DFT results

With r2SCAN, we obtain for Si: the Si(001) surface with 2 F added, structure 9bbb54 an energy change from the start of -0.49 eV.